{"compound": "ordered Ba0.2Sr0.8S", "space_group": "#71", "method": "r²SCAN+rVV10", "minimum Sr–S interatomic distance [angstrom]": 2.99, "minimum Ba–S interatomic distance [angstrom]": 3.05}
{"compound": "ordered Pd2Ge0.5Si0.5", "space_group": "#62", "method": "HSE06", "calculated VBM–CBM gap [eV]": 0.00}
{"compound": "Ti5GeSb2", "space_group": "I4/mcm", "method": "r2SCAN", "Sb quadrupolar coupling constant CQ (absolute value) [MHz]": 174, "highest nuclear quadrupole resonance frequency of antimony [MHz]": 48.2}
{"compound": "ordered Ga0.25Al1.75O3", "space_group": "#148", "method": "r2SCAN", "electron band mass [m0]": 0.43}
{"compound": "YICl2", "space_group": "C2/m", "method": "r²SCAN+rVV10", "hole effective mass at 3° from the normal to the ab plane [m0]": 3.4, "hole effective mass at 3° from the a axis [m0]": 15, "hole effective mass along the b axis [m0]": 26}
{"compound": "HfPd9Ga2", "space_group": "P4/mmm", "method": "r2SCAN", "gallium 4p occupation number per atom": 1.9, "occupied Ga 4p band center relative to the Fermi level [eV]": -3.78}
{"compound": "NpCa2Cs3Se6", "space_group": "#12", "method": "r²SCAN+rVV10", "minimum Np–Se interatomic distance [angstrom]": 2.78, "minimum Ca–Se interatomic distance [angstrom]": 2.97, "minimum Cs–Se interatomic distance [angstrom]": 3.53}
{"compound": "NaCmCl4", "space_group": "P-1", "method": "r²SCAN+rVV10", "formation energy relative to the convex hull [meV per atom]": 23, "cohesive energy [eV/atom]": 4.20, "density [g/cm^3]": 4.51, "net magnetisation [μB per formula unit]": 0.00, "E_form (SOC) [eV/atom]": -2.431}
{"compound": "MoBi2O6", "space_group": "#61", "method": "r2SCAN", "Vzz(Bi) [×10²¹ V/m²]": -35.9, "Bi-site field-gradient asymmetry parameter": 0.39, "Bi quadrupolar coupling constant CQ (absolute value) [MHz]": 367, "highest nuclear quadrupole resonance frequency of bismuth [MHz]": 60.4, "Vzz(Mo) [×10²¹ V/m²]": -14.9, "Mo-site field-gradient asymmetry parameter": 0.57}
{"compound": "Ta4Fe3", "space_group": "I4/mmm", "method": "r²SCAN + spin-orbit coupling", "MAE/V [MJ/m³]": -2.69, "magnetocrystalline anisotropy (MCA) [meV per magnetic atom]": -0.59, "spin magnetisation [T]": 0.44}
{"compound": "Al2PtNiLa", "space_group": "#129", "method": "r2SCAN", "σ_abs/V for a small spherical nanoparticle in water at λ = 400–700 nm [μm²/μm³]": 23, "σ_abs/V for a small spherical nanoparticle in water at λ = 700–1350 nm [μm²/μm³]": 5.8}
{"compound": "Cu2RhMg", "space_group": "#123", "method": "r2SCAN", "unscreened plasma energy of the conduction electrons [eV]": 5.60, "minimum unscreened ħω_p over polarizations [eV]": 5.34, "plasmonic figure of merit −ε′/ε″ at 633 nm": 0.14, "opaque-surface solar absorptance α_sol [%]": 38, "daylight transmission at 10 nm thickness [%]": 24, "width of the hyperbolic region [eV]": 0.00}
{"compound": "IrCo2Hf3", "space_group": "#65", "method": "r2SCAN", "avg. Im ε_inter for λ from 800 to 2500 nm": 23}
{"compound": "La5AgSe8", "space_group": "I-4", "method": "r²SCAN+rVV10 shifted to the HSE06 gap", "refractive index perpendicular to the c axis at 589 nm": 3.23, "index of refraction for c-polarized light (589 nm)": 3.17}
{"compound": "PdZr2N", "space_group": "#63", "method": "r2SCAN", "minimum Zr–N interatomic distance [angstrom]": 2.25, "first-neighbor distance r(Pd–Pd) [angstrom]": 2.73}
{"compound": "C8H19ClGaN", "space_group": "#2", "method": "r²SCAN+rVV10 shifted to the HSE06 gap", "589 nm refractive index for polarization 57° off the c-axis": 1.62, "refractive index at 589 nm in a direction 31° from the b axis": 1.65, "589 nm refractive index for polarization 34° off the c-axis": 1.67}
{"compound": "In2PtPd8", "space_group": "#12", "method": "r2SCAN", "avg. Im ε_inter for λ from 800 to 2500 nm": 47}
{"compound": "Mn3Ag2Br8", "space_group": "#166", "method": "HSE06", "calculated lowest direct bandgap [eV]": 3.68}
{"compound": "Cu2AgGeF8", "space_group": "#2", "method": "r²SCAN+U", "ΔHf [eV/atom]": -1.96}
{"compound": "Cr4WV5", "space_group": "#123", "method": "r2SCAN", "bulk modulus K [GPa]": 149}
{"compound": "ZrSc2", "space_group": "#15", "method": "r2SCAN", "first-neighbor distance r(Sc–Sc) [angstrom]": 3.15, "first-neighbor distance r(Zr–Zr) [angstrom]": 3.15}
{"compound": "Ca2CoTiO6", "space_group": "P21/c", "method": "r²SCAN+U shifted to the HSE06 gap", "refractive index at 589 nm in a direction 6° from the a axis": 2.94, "refractive index (589 nm, nearly ⊥ ab plane)": 2.97, "b-axis refractive index at 589 nm": 3.00}
{"compound": "ordered Ga0.5Al0.5F3", "space_group": "#148", "method": "r2SCAN", "fluorine 2p occupation number per atom": 5.6, "barycentre of the filled part of the F 2p band referenced to the valence band edge Ev [eV]": -1.60}
{"compound": "C10H14O4", "space_group": "#5", "method": "r²SCAN+rVV10 shifted to the HSE06 gap", "static refractive index n(0)": 1.60, "ion-clamped dielectric constant": 2.55, "real refractive index (589 nm)": 1.61, "double refraction at long wavelengths": 0.032, "birefringence at 589 nm": 0.033, "Abbe number Vd": 79}